Formula, Symmetry, Method, Volume [Å^3/atom]
tetragonal ZnPd4Sr2Sb3, "P-4m2, #115", r²SCAN, 22.4